Computed values

When the heterogeneous reaction Mo(PF3)6(gas) + 3 O2(gas) → Mo(solid) + 6 POF3(gas) is calculated with RPBE//rev-vdW-DF2 (remark: this method missed its lab check, putting depositions too far uphill), the reaction energy (electronic) is -13.59 eV, the Gibbs free energy change at 200 °C for gaseous reactants and products each at 1 bar is -14.90 eV, the Gibbs free energy change at 300 °C for gaseous reactants and products each at 1 bar is -15.16 eV and the Gibbs free energy change at 400 °C for gaseous reactants and products each at 1 bar is -15.40 eV. We ran ωB97M-V//ωB97X-D3(BJ) on the gas-phase dissociative ionization e⁻ + Ni(CO)3(py) → Ni(CO)3 + pyridine⁺ + 2 e⁻ (py: pyridine) (remark: not checked against measurements; the double hybrid and the other functionals disagree) and found that its 0 K thermochemical limit for the reaction is 9.77 eV. When a Zn atom (neighbours O at 1.98, 2.04, 2.09 and 2.35 Å; nearest metal Zn at 2.76 Å; 1.94 Å from the defect) at an O vacancy (charge +1; the missing O was bonded to 1 In and 3 Zn; nearest metals Zn at 1.9 Å, Zn at 1.9 Å, Zn at 2.5 Å, In at 2.6 Å and In at 3.3 Å) in amorphous In-Zn oxide (In:Zn = 1:3) is calculated with HSE06 on r2SCAN geometries (remark: a learned potential made the glass; it may ionize in a larger cell; this form is never the stable one in HSE06), the atomic s spin population ρ_s in the PAW sphere is 0.048 electrons, the p spin population ρ_p inside the atom's PAW sphere is 0.032 electrons and the l = 2 spin population in the atom's PAW augmentation sphere is 0.003 electrons. We ran harmonic transition-state theory on rev-vdW-DF2 on the reaction Co(tmeda)* → Co* + tmeda* on Si-terminated CoSi2(111) (tmeda: tetramethylethylenediamine) (remark: this method missed its lab check on barriers) and found that its log10(k_f/s⁻¹) at 200 °C is 6.6, its log10(k_f/s⁻¹) at 300 °C is 7.7, its log10(k_f/s⁻¹) at 400 °C is 8.5 and its 300 °C reverse rate constant per site at unit coverages, log10(k/s⁻¹) is 9.1. We ran PBEsol on polar o-ZrO2 with 6.25% of the cations replaced by Ge ((001) film at -1% biaxial strain, one quasi-random Zr30Ge2O64 cell, single domain, axis 1 the long one and 3 along the polarization as counted from fluorite) (remark: not checked against measurements) and found that its C44 is 78 GPa, its C55 is 73 GPa and its C66 is 113 GPa. When the 180° domain wall on (31-40) in wurtzite GaN (an IDB* with a kink every 3½ cells, whose step moves those kinks, at -1% biaxial strain across the polar axis) is calculated with HSE06 on r2SCAN+rVV10 geometries (remark: not checked against measurements), the areal energy density of the domain wall is 366.3 mJ/m² and the ΔE‡ for a one-step displacement of the whole domain wall, per wall area is 165.6 mJ/m². When gaseous SeH(NEt2) is calculated with PBE0-D3(BJ), the molecular dipole moment is 1.37 D, the HOMO level is -6.62 eV, the computed H-L gap is 6.35 eV, the E_ZPVE is 384.7 kJ/mol, the absolute entropy at 298 K (standard state) is 378 J/(mol K) and the calculated harmonic wavenumber of the strongest IR absorption band is 2954 cm-1. We ran LAK on r2SCAN geometries on a Ga atom (bonded to 4 O; 3.05 Å from the defect) at interstitial H (charge +1; as a hydroxyl; nearest metals In at 2.6 Å, In at 2.8 Å, In at 2.8 Å, In at 3.0 Å and Ga at 3.1 Å) in a-InGaZnO (In:Ga:Zn = 2:1:1) (remark: such values missed their lab check; a learned potential made the glass; the sign means little, as η is near 1) and found that its NQCC C_Q for Ga-71 is 22.8 MHz. We ran scalar-relativistic PBE0 on the Ni + Ru system (two neutral atoms in free space) (lowest electronic state found, relative to the separate atoms) (remark: not checked against measurements) and found that its two-body interaction energy at 0.3 Å separation is 7881.4 eV, its two-body interaction energy at 0.35 Å separation is 5294.6 eV, its two-body interaction energy at 0.4 Å separation is 3667.9 eV, its two-body interaction energy at 0.45 Å separation is 2616.5 eV, its two-body interaction energy at 0.5 Å separation is 1920.9 eV and its two-body interaction energy at 0.6 Å separation is 1020.8 eV. When the Σ43 (335)[1-10] symmetric tilt grain boundary in CsCl-type RuAl is calculated with r²SCAN (remark: not checked against measurements), the excess energy of the grain boundary per unit area is 1.422 J/m² and the excess volume per unit area is 0.26 angstrom. When interstitial B in TiAl3 [I4/mmm] (most stable site, B next to 5 Al and 1 Ti) is calculated with r²SCAN (remark: rough, from a coarse k-mesh), the relaxation volume is 3.5 Å³. We ran LAK ΔSCF on r2SCAN geometries on the metal atom (of those within 4 Å) whose 1s level changes most at interstitial H (charge +1) in amorphous In-Ga-O with In:Ga = 1:2 (remark: not checked against measurements; a learned potential made the glass; some sites include a lasting rearrangement of the glass) and found that its intersite spread in the chemical shift of the Ga 2p photoelectron binding energy (1σ, restricted to the 7 sites where that atom is Ga) is 0.23 eV. We ran PBEsol on r2SCAN+rVV10 geometries on (Ga, Cl) co-doped rutile TiO2 with 2 Ga replacing Ti and 2 Cl replacing O in 8 formula units (lowest arrangement found, stress-free, space group Cm, the ideal rutile cell's axes a ≤ b) (remark: not checked against measurements) and found that its average BEC of Ti along a is 4.91 e, its site-averaged b-axis Born effective charge of titanium is 4.91 e, its average c-axis Born charge of titanium is 6.52 e, its average BEC of Ga along a is 3.92 e, its site-averaged b-axis Born effective charge of gallium is 3.92 e and its average c-axis Born charge of gallium is 3.78 e. We ran r²SCAN on an ordered alloy with S on 1 of 8 N sites in AlN [P63mc] (wurtzite structure, neutral Al8N7S cell of symmetry P3m1, in tension along [0001], other stresses relaxed) (remark: run without spin, though a magnetic state lies lower at the highest stress) and found that its dilatation at 1% applied strain in tension is 0.6 %, its dilatation at 2.5% applied strain in tension is 1.6 %, its dilatation at 5% applied strain in tension is 3.3 %, its dilatation at 7.5% applied strain in tension is 5.1 %, its dilatation at 10% applied strain in tension is 7.2 % and its dilatation at 11.8% applied strain in tension is 8.7 %. We ran ωB97X-D3(BJ) on the gas-phase reaction CH3CH2SH + Si(CH3)(OSiH3)3 → CH4 + Si(OSiH3)3(SCH2CH3) (second reactant: a molecular model of a methyl; surface modeled: a low-k organosilicate) and found that its entropy of reaction at 298 K and 1 bar is -36.7 J/(mol K) and its vibrational zero-point term in Δ_rH is 3.2 kJ/mol. When scission of the Si–N bond in a corner Si(OH)-NH moiety of the Si4(NH)6 cage, a molecular model of silicon nitride with H substituents at the remaining corners, by H3PO4 in an aqueous medium (3 further explicit waters, etchant at 1 mol/L, associative path) is calculated with LC-ωPBE-D3(BJ)/SMD//B3LYP-D4 (remark: this method missed its lab check; the change with temperature is unreliable; ωB97M-V's Si-N barriers are far below those from measured etch rates), the log10 k (Eyring, per bond, k in s⁻¹, 80 °C, 1 M etchant) is 10.2 and the log10 k (Eyring, per bond, k in s⁻¹, 160 °C, 1 M etchant) is 10.3. We ran r2SCAN+rVV10 on pseudomorphic Ru on Cu(110) (3 monolayers) and found that its work function is 4.54 eV, its minimum interatomic distance between the first monolayer and substrate Cu is 2.62 angstrom, its average Bader charge of the first-layer atoms is -0.03 e, its abs(μ_spin) per atom (Hirshfeld, top layer) is 0.00 μB and its surface-layer d-band centre with respect to the Fermi level is -1.58 eV. We ran r2SCAN+rVV10 on the reaction GaMe3 → GaMe2* + Me* (dissociative adsorption) on bare β-Si3N4(0001) (1.50 nm² cell) (remark: this method missed its lab check on barriers; a lower path may exist; no saddle was found) and found that its activation barrier (from the start of the path) is 0.00 eV. We ran HSE06 on r2SCAN geometries on an O atom (bonded to 1 In, 1 Ga and 1 Zn; 2.74 Å from the defect) at interstitial H (charge -1; as H on metal; nearest metals In at 1.8 Å, Zn at 2.0 Å, In at 2.2 Å, In at 2.7 Å and Zn at 2.8 Å) in amorphous InGaZnO4 (remark: such values missed their lab check; a learned potential made the glass; usually not the lowest form at this charge) and found that its nuclear quadrupole coupling constant C_Q of ¹⁷O is 5.11 MHz. We ran HSE06 on a vacancy–C defect pair (V_{O}–C_{Al}) in alpha-aluminum oxide (charge 0, spin 1/2, about C1 symmetry, nucleus: O with 4 Al at 1.80 to 2.03 Å, 2.41 Å from the atom with the most spin) (remark: this charge is never the stable one) and found that its p contribution to the site's PAW-sphere spin magnetisation is 0.028 electrons. We ran r2SCAN+rVV10 on m-phase ZrO2 (space group P21/c) with 12.5% Si on the cation sublattice in a clustered, adjacent-site configuration (stress-free, Zr28Si4O64 cell) (remark: the monoclinic phase is strongly distorted) and found that its mean Born dynamical charge of Si is 4.02 e, its mean Born dynamical charge of Zr is 5.21 e and its mean Born dynamical charge of O is -2.53 e. We ran ωB97M-V/SMD//B3LYP-D4 on the reaction of the AlN model cluster Al(OH)2(H2O)-NHAl(OH)2(H2O) with HF2⁻ and NH4⁺ in water that breaks the Al–N bond (3 further explicit waters, etchant at 1 mol/L, its parts already together, a path on which the metal first binds the new group) (remark: this method missed its lab check; includes the metal's uptake of water; the metal may hold too few waters; forms with a further bridge, which can be much lower, were left out) and found that its E_elec(PC) rel. to isolated reactants is -178.1 kJ/mol. We ran harmonic transition-state theory on RPBE//rev-vdW-DF2 on the cleavage of adsorbed TaNF2 into adsorbed TaF2 and one N adatom on the N-terminated (10-11) face of epsilon-TaN (remark: the saddle has no imaginary mode on a rigid slab) and found that its log10(k_f/s⁻¹) at 200 °C is -1.1, its log10(k_f/s⁻¹) at 300 °C is 1.4, its log10(k_f/s⁻¹) at 400 °C is 3.1 and its 300 °C reverse rate constant per site at unit coverages, log10(k/s⁻¹) is 8.5. When the solution-phase equilibrium [Fe(C2HO4)(H2O)5]²⁺ ⇌ [Fe(C2O4)(H2O)4]⁺ + H⁺ + H2O (solvent: water) (ligand, in any protonation state: oxalate) is calculated with r2SCAN-D4/SMD//B3LYP-D4 with no outer waters and a literature proton hydration energy (remark: the same calculation in ωB97M-V/SMD missed its lab check; the method's mean absolute error on like measurements is 4.0 log units), the dissociation constant (pKa, 25 °C) is -10.7.